C7H19Cl2IrOP2 (space group Pc, No. 7) was studied in r2SCAN+rVV10, where its mean Bader charge (Ir) equals 0.60 e, its mean Bader charge (H) equals 0.05 e, its mean Bader charge (C) equals -0.45 e, its mean Bader charge (P) equals 2.00 e, its mean Bader charge (O) equals -1.20 e and its mean Bader charge (Cl) equals -0.62 e.
Rh3Bi2As (space group Cmc21, No. 36) was studied in r2SCAN, where its mean Bader charge (Rh) equals -0.32 e, its mean Bader charge (Bi) equals 0.47 e and its mean Bader charge (As) equals 0.04 e.
Within r2SCAN, Ta3CrAl2C2 (space group P3m1, No. 156) is found to have a mean Bader charge (Ta) of 1.01 e, a mean Bader charge (Cr) of 0.88 e, a mean Bader charge (Al) of -0.09 e and a mean Bader charge (C) of -1.87 e.
AuSn2P (space group R3m) was studied in r2SCAN, where its mean Bader charge (Au) equals -0.69 e, its mean Bader charge (Sn) equals 0.81 e and its mean Bader charge (P) equals -0.93 e.